A Cl atom (bonded to Al, and to Hf of the surface) of intact adsorbed AlMe2Cl on fluorinated monoclinic HfO2(-111), with 18.3 F per nm² (coverage 0.76 per nm²) was studied in HSE06 ΔSCF on r2SCAN+rVV10 geometries (remark: its lab check passed, but had no case like this; the surface is metastable, as it has a lower form; a bond of the surface opens), where its Cl 2p3/2 BE (vs. E_vac of the adsorbate-free surface, one-point calibration to experiment) equals 205.31 eV.
the gas-phase dissociation Y(vinyl)3⁻ → Y(vinyl)2 + C2H3⁻ was studied in ωB97M-V//ωB97X-D3(BJ) (remark: not checked against measurements), where its dissociation energy at 0 K equals 3.10 eV.
Within HSE, a Te_O center in quartz (silicon(IV) oxide) (#154) (charge +1, spin 1/2, about C1 symmetry, nucleus: O with 2 Si at 1.60 to 1.62 Å, 3.07 Å from the atom with the most spin) is found to have a PAW-sphere p spin population of the atom of 0.014 electrons.
A Ge_Y center in cubic yttrium sesquioxide (#206) (Y site surrounded by 6 O atoms averaging 2.28 Å away, m_tot(q = -1) = 0 μB, m_tot(q = -2) = 1 μB, q = -1 not in its ground-state configuration) was studied in HISS, where its generalized coordinate change ΔQ, charge states -1/-2 equals 6.02 amu^½ Å and its maximum ionic displacement between the -1 and -2 charge states equals 0.64 Å.
Within G0W0@ωB97X-D3(BJ)//ωB97X-D3(BJ), gaseous LaCl2I (name: dichloroiodolanthanum) (remark: not checked against measurements) is found to have an E_B of occupied level 1 (numbered from the HOMO, degenerate levels grouped) of 10.0 eV, an E_B of occupied level 2 (numbered from the HOMO, degenerate levels grouped) of 10.4 eV, an E_B of occupied level 3 (numbered from the HOMO, degenerate levels grouped) of 11.6 eV, an E_B of occupied level 4 (numbered from the HOMO, degenerate levels grouped) of 11.8 eV, an E_B of occupied level 5 (numbered from the HOMO, degenerate levels grouped) of 12.1 eV and an E_B of occupied level 6 (numbered from the HOMO, degenerate levels grouped) of 12.4 eV.
Within r2SCAN+rVV10, the reaction Si2H6(g) → SiH3* + SiH3* (dissociative adsorption) at the two atoms of one dimer (bare Si and bare Si) on otherwise H-covered 3C-SiC(001)-2×1 (surface cell area 1.52 nm²) is found to have a change in the pre-reaction adsorption energy on including ZPE of 0.06 eV and a ZPE correction to the reaction energy, separated reactants → product of 0.11 eV.
Within r²SCAN, an O atom (bonded to 4 In; 3.56 Å from the defect) at an O vacancy holding one H (charge -1; as H on metal; the missing O was bonded to 1 In and 2 Ga; nearest metals Ga at 1.9 Å, Ga at 2.0 Å, In at 2.3 Å, In at 3.0 Å and Zn at 3.5 Å) in amorphous In-Ga-Zn oxide (In:Ga:Zn = 2:1:1) (remark: such values missed their lab check; a learned potential made the glass; it may ionize in a larger cell; metals trap two of the electrons, and in HSE06 such forms are almost never as stable as charge +1) is found to have an electric quadrupole coupling constant C_Q of the O-17 nucleus of 1.37 MHz and an electric field gradient asymmetry parameter of 0.77.
gaseous InCl2(NMe3) (name: dichloro(trimethylamine)indium) was studied in binary-encounter-Bethe (BEB) theory on G0W0 levels//ωB97X-D3(BJ) (remark: not checked against measurements), where its total electron-impact ionization cross section at 8 eV equals 0.00912 Å², its total electron-impact ionization cross section at 10 eV equals 0.284 Å², its total electron-impact ionization cross section at 12 eV equals 1.28 Å², its total electron-impact ionization cross section at 15 eV equals 3.93 Å², its total electron-impact ionization cross section at 20 eV equals 8.89 Å² and its total electron-impact ionization cross section at 30 eV equals 15.9 Å².